DFT results

r²SCAN+rVV10 gives the (102) surface of BeCdSn2As4 (I-42m) a valence band maximum below the vacuum level of 5.2 eV. r2SCAN gives the zinc silicate-III (210) surface (#62) a valence band maximum below the vacuum level of 7.3 eV.